Calculated properties

When orthorhombic C10H6N4O4 (Fmmm, no. 69) (at 0.5 GPa) is calculated with r2SCAN+D3(BJ), the theoretical E_g (direct) is 2.137 eV.
We ran HSE06 on monoclinic Al1 Ga1 In2 P3 Sb1 (Pm, no. 6) (+1.6% biaxial strain in the (001) plane, other dimensions held) and found that its theoretical E_g (direct) is 1.014 eV, its ΔE vs. the undeformed cell is 6.591 meV/atom and its average in-plane stress (σ_xx + σ_yy)/2 (tensile > 0) is 2.544 GPa.
When rhombohedral S1 Sc2 Te2 (R-3m, no. 166) (+1.6% biaxial strain in the (0001) plane) is calculated with HSE06, the theoretical E_g (direct) is 1.699 eV.
When KRb2Ag3O6 (C2/m) is calculated with HSE06, the theoretical E_g (direct) is 2.502 eV.